DFT results

reaction Ti(CH3CH(CH3)O)4* → Ti(CH3CH(CH3)O)3(CH3C(CH3)O)* + H* on Al-terminated Al3Ti(110)
functional: harmonic transition-state theory on RPBE//rev-vdW-DF2
remark: a lower minimum than the products' lies just after the saddle
log10 of the backward rate constant in s⁻¹ (300 °C, per site at unit coverages): 4.5

In₂RhLi (Fm-3m)
functional: r²SCAN
remark: not checked against measurements
squared Drude plasma energy: 51.0 eV²